1. aqueous [Au(S2O3)2]³⁻ ion, linear, singlet, ligand bound by 2 S; ligand, in any protonation state: thiosulfate: B3LYP-D4/C-PCM with no outer waters Au–S(ligand) bond length 2.331 Å